| formula | symmetry | system | functional | remark | result |
|---|---|---|---|---|---|
| gas-phase ion-pair formation e⁻ + MoCp2Br → MoCp2⁺ + Br⁻ + e⁻ | - | - | PBE0-D3(BJ)//ωB97X-D3(BJ) | not checked against measurements | thermochemical reaction threshold ΔE(0 K) 5.49 eV |
| B2 Ru5 Ta3 | P4/mbm | geometry optimized at the r²SCAN level | r²SCAN + spin-orbit coupling + Boltzmann transport with a constant mean free path | the same calculation in r2SCAN missed its lab check; so anisotropic that a polycrystal's value can lie far from the mean | 295 K ordinary Hall coeff. (low field, B along a, − for electrons, + for holes) -7.20 ×10⁻¹⁰ m³/C; low-field ordinary Hall coefficient R_H at 295 K for B ∥ c 96.7 ×10⁻¹⁰ m³/C; orientationally averaged weak-field ordinary Hall coefficient at 295 K 27.4 ×10⁻¹⁰ m³/C |
| diamond cubic elemental silicon | - | pair made of an interstitial F atom and a substitutional C atom, charge 0, spin 1/2, about Cs symmetry, nucleus: F with 2 Si at 1.75 to 1.83 Å, part of the defect, 1.83 Å from the atom with the most spin | HSE06 | this charge is never the stable one; probably depends on the cell's size | atomic spin population (Voronoi partitioning) 0.021 electrons; atomic s spin population ρ_s (PAW sphere) 0.002 electrons; spin-up minus spin-down p occupation in the atom's PAW sphere 0.002 electrons |
| ferroelectric orthorhombic zirconium oxide | - | interstitial Na atom | r²SCAN with HSE06 band edges + a polaron self-interaction correction | the carriers may be the host's own; a lower state may be missing; the host's gap may be too narrow; the carriers probably lie mostly on the host's atoms | (+/0) CTL above the VBM 4.85 eV; (+/0) CTL below the CBM 0.65 eV |
| amorphous Ga-Zn mixed oxide with a molar Ga-to-Zn ratio of 5:1 | - | O atom (neighbours Ga at 1.85 Å (which has 5 O), Ga at 1.87 Å (2 O), Ga at 1.96 Å (6 O); 2.94 Å from the defect) at an O vacancy holding one H (charge 0; as H on metal; the missing O was bonded to 3 Ga; nearest metals Ga at 1.6 Å, Ga at 1.8 Å, Ga at 2.3 Å, Ga at 3.4 Å and Ga at 3.5 Å) | r2SCAN | not checked against measurements; a learned potential made the glass; this form is never the stable one in HSE06 | isotropic hyperfine interaction constant of the ¹⁷O nucleus -54.7 MHz; principal ¹⁷O HFCC (smallest in magnitude) -44.9 MHz; ¹⁷O hyperfine principal value (intermediate in magnitude) -45.5 MHz; ¹⁷O hyperfine tensor eigenvalue of greatest magnitude -73.7 MHz |
| the (40-41)[1-210] symmetric tilt grain boundary in hcp Ru | - | - | r2SCAN | not checked against measurements | separation work 4.86 J/m^2 |
| amorphous InGaZnO_x (In/Ga/Zn molar ratio 1/3/6) | - | 10 O atoms (those within 4 Å of the defect) at an O vacancy holding one H (charge +1; as H on metal; the missing O was bonded to 2 Ga and 2 Zn; nearest metals Ga at 1.8 Å, Ga at 2.3 Å, Zn at 2.3 Å, Zn at 2.5 Å and Zn at 3.2 Å) | r2SCAN | not checked against measurements; a learned potential made the glass; without the cell's charged background, about 0.2 eV higher per unit of positive charge | mean O 1s binding energy shift in the initial-state approximation, relative to the same atoms without the defect 0.03 eV |
| amorphous SiO2 with 4.1 OH/nm² | - | reaction O-H* + Hf(MeCp)2Me(OMe) → O-Hf(MeCp)2Me* + MeOH (Hf(MeCp)2Me(OMe) = methoxo(methyl)bis(methylcyclopentadienyl)hafnium) at a full inhibitor layer of trimethoxy(propyl)silane (bound by Si(nPr)(OMe)3 + H* → SiC5H13O2* + CH4O; 2.8 per nm²), less one molecule per cell,, in-plane cell area 1.45 nm², pressure of the gas 10 Pa | transition-state theory on rev-vdW-DF2//r²SCAN+rVV10 | not checked against measurements; a spectator ligand has slipped on or left its metal; one patch of a glass that a learned potential made; the slab has a lower form; with estimated vibrations | log10(k_rev/s⁻¹) at 250 °C 11.5 |